Simulation summary

At the r²SCAN+U level, CsNaNpCl6 [P-31c] shows a formation enthalpy of -2.18 eV per atom.